- Co₂AgAl₃ in Cm: DFT-PBE heat of formation -0.22 eV atom⁻¹
- VNbO4 in P21: r2SCAN+D3(BJ)-ATM (remark: doubtful: it includes the strain energy of another functional's geometry) heat of formation -2.81 eV atom⁻¹